the second intermediate in the aqueous cleavage of the Si-Si bond of Si(OH)-Si under the dimer of a nine-atom cage cut from Si(100) and capped with H (a cluster model of silicon) by OH⁻ (3 further explicit waters, etchant at 1 mol/L, associative path; at this point: with the bond broken and a new group on the center) was studied in ωB97M-V/SMD//B3LYP-D4, where its IAO net charge q(Si) of the central atom equals 1.11 e and its IAO partial charge of the leaving silicon atom equals -0.32 e.